{"formula": "a shorted capacitor of polar (Pca21) Hf0.5Zr0.5O2 (001) between W(110) electrodes", "case": "8 cation planes thick, ordered alloy, bcc W strained to fit the film, single domain, polarization counted from cubic fluorite, with Sn in place of all the outermost cations at its top interface, polarized toward the top interface, at the interface that the polarization points toward", "xc": "r²SCAN+rVV10", "remark": "not checked against measurements; an interface reacted; the film reconstructed here", "interface distance d from the film's terminal cations to the electrode's first atomic layer [Å]": 2.76, "buckling Δz of the first electrode plane [Å]": 0.29, "σ_Bader (electrode half next to the interface) [e/nm²]": 6.30, "mean Bader charge q_Bader of the film's outermost O [e]": -1.16, "furthest extent of the film's oxygen beyond its last cation layer towards the electrode [Å]": 1.54}
{"formula": "shorted capacitor of tetragonal (P4mm) BaTiO3 (001) between Ru(0001) electrodes", "case": "11 cation planes thick, ending in BaO, hcp Ru strained to fit the film, single domain, at the interface that the polarization points away from", "xc": "r²SCAN+rVV10", "remark": "not checked against measurements; an interface reacted", "interface distance d from the film's terminal cations to the electrode's first atomic layer [Å]": 3.16, "buckling Δz of the first electrode plane [Å]": 0.37, "σ_Bader (electrode half next to the interface) [e/nm²]": 0.51, "mean Bader charge q_Bader of the film's outermost O [e]": -1.18, "furthest extent of the film's oxygen beyond its last cation layer towards the electrode [Å]": 1.79}
{"formula": "a shorted capacitor of wurtzite Al0.67Sc0.33N (0001) on Ti-ended TiN(111) and under W(110)", "case": "8 cation planes thick, ordered alloy with zigzag chains of the rarer cation, rock-salt TiN and bcc W strained to fit the film, abrupt single-domain model, polarized toward the top interface, at the interface that the polarization points toward", "xc": "r²SCAN+rVV10", "remark": "not checked against measurements; the bottom electrode is strained by up to 5.6%", "interface distance d from the film's terminal cations to the electrode's first atomic layer [Å]": 2.60, "buckling Δz of the first electrode plane [Å]": 0.35, "σ_Bader (electrode half next to the interface) [e/nm²]": -3.88, "mean Bader charge q_Bader of the film's outermost N [e]": -2.21, "furthest extent of the film's nitrogen beyond its last cation layer towards the electrode [Å]": -0.34}
{"formula": "short-circuited Mo(110)/wurtzite Al0.67Sc0.33N(0001)/Mo(110) capacitor", "case": "8 cation planes thick, ordered alloy with zigzag chains of the rarer cation, bcc Mo strained to fit the film, abrupt single-domain model, with Nb in place of the metal of the electrode's first plane at its top interface, polarized away from the top interface, at the interface that the polarization points toward", "xc": "r²SCAN+rVV10", "remark": "not checked against measurements", "interface distance d from the film's terminal cations to the electrode's first atomic layer [Å]": 2.58, "buckling Δz of the first electrode plane [Å]": 0.37, "σ_Bader (electrode half next to the interface) [e/nm²]": -3.26, "mean Bader charge q_Bader of the film's outermost N [e]": -2.21, "furthest extent of the film's nitrogen beyond its last cation layer towards the electrode [Å]": -0.36}
{"formula": "a shorted capacitor of polar (Pca21) Hf0.5Zr0.5O2 (001) between Ti-ended TiN(111) electrodes", "case": "8 cation planes thick, ordered alloy, rock-salt TiN strained to fit the film, abrupt single-domain model, polarization counted from cubic fluorite, with W in place of all the outermost cations and 1 O added for each outermost cation at its top interface, polarized away from the top interface, at the interface that the polarization points away from", "xc": "r²SCAN+rVV10", "remark": "not checked against measurements; the film became distorted at an interface; the film reconstructed here", "interface distance d from the film's terminal cations to the electrode's first atomic layer [Å]": 2.55, "buckling Δz of the first electrode plane [Å]": 0.26, "σ_Bader (electrode half next to the interface) [e/nm²]": 9.84, "mean Bader charge q_Bader of the film's outermost O [e]": -1.18, "furthest extent of the film's oxygen beyond its last cation layer towards the electrode [Å]": 1.50}